[r2SCAN+rVV10] atomic H adsorbed on bare monoclinic ZrO2(-111), coverage 0.75 per nm² (remark: a self-trapped state could be lower; the gap nearly closes, so it's sensitive to the cell and method): surface deformation energy = 1.36 eV, interaction energy of the deformed adsorbate and surface = -2.69 eV, E_c^nl contribution to E_ads = -0.03 eV, ΔZPE_ads = 0.30 eV, highest normal-mode wavenumber of the adsorbate in the harmonic approximation = 3695 cm⁻¹
[r2SCAN+rVV10] adsorbed SiH3(NiPr2) on Si(111):H with every surface Si site bearing one H, molecular adsorption, coverage 0.87 nm⁻²: surface deformation energy = 0.01 eV, energy cost of distorting the adsorbate from its free geometry to its adsorbed geometry = 0.01 eV, interaction energy of the deformed adsorbate and surface = -0.41 eV, E_c^nl contribution to E_ads = -0.34 eV
[r2SCAN+rVV10] N2H4 on H-terminated Si0.5Ge0.5(100)-(2×1), with one H per dimer atom, molecular adsorption, coverage 0.82 nm⁻² (remark: one random arrangement of the alloy): surface deformation energy = 0.01 eV, energy cost of distorting the adsorbate from its free geometry to its adsorbed geometry = 0.00 eV, interaction energy of the deformed adsorbate and surface = -0.35 eV, E_c^nl contribution to E_ads = -0.17 eV, ΔZPE_ads = 0.03 eV, highest normal-mode wavenumber of the adsorbate in the harmonic approximation = 3529 cm⁻¹
[r2SCAN+rVV10] adsorbed C2F4 on alpha-cristobalite SiO2(101), 4.9 single SiOH/nm², molecular adsorption, coverage 0.61 nm⁻² (remark: at best metastable, as a reacted form is lower in r2SCAN+rVV10): surface deformation energy = 0.02 eV, energy cost of distorting the adsorbate from its free geometry to its adsorbed geometry = 0.00 eV, interaction energy of the deformed adsorbate and surface = -0.37 eV, E_c^nl contribution to E_ads = -0.20 eV, ΔZPE_ads = 0.02 eV, highest normal-mode wavenumber of the adsorbate in the harmonic approximation = 1902 cm⁻¹
[r2SCAN+rVV10] GeH4 adsorbed on chlorinated monoclinic HfO2(-111), with 2.3 terminal Cl and 6.9 bridging Cl per nm², coverage 0.76 per nm², intact: surface deformation energy = 0.00 eV, energy cost of distorting the adsorbate from its free geometry to its adsorbed geometry = 0.00 eV, interaction energy of the deformed adsorbate and surface = -0.19 eV, E_c^nl contribution to E_ads = -0.13 eV, ΔZPE_ads = 0.02 eV, highest normal-mode wavenumber of the adsorbate in the harmonic approximation = 2180 cm⁻¹
[r2SCAN+rVV10] SiH3(NiPr2) adsorbed on bare Co(0001), coverage 1.19 per nm², intact (remark: at best metastable, as a reacted form is lower in r2SCAN+rVV10): surface deformation energy = 0.01 eV, energy cost of distorting the adsorbate from its free geometry to its adsorbed geometry = 0.14 eV, interaction energy of the deformed adsorbate and surface = -1.00 eV, E_c^nl contribution to E_ads = -0.64 eV
[r2SCAN+rVV10] SiMe3(NHSiMe3) adsorbed on Ge(100)-(2×1), with one H on each dimer atom, molecular adsorption, coverage 0.78 nm⁻²: surface deformation energy = 0.01 eV, energy cost of distorting the adsorbate from its free geometry to its adsorbed geometry = 0.01 eV, interaction energy of the deformed adsorbate and surface = -0.51 eV, E_c^nl contribution to E_ads = -0.45 eV
[r2SCAN+rVV10] bis(N,N'-diisopropylacetamidinato)manganese adsorbed on bare Cu(111), molecular adsorption, coverage 0.67 nm⁻² (remark: partly dissociated, with a bond stretched by over 18%): surface deformation energy = 0.26 eV, energy cost of distorting the adsorbate from its free geometry to its adsorbed geometry = 2.87 eV, interaction energy of the deformed adsorbate and surface = -5.07 eV, E_c^nl contribution to E_ads = -1.55 eV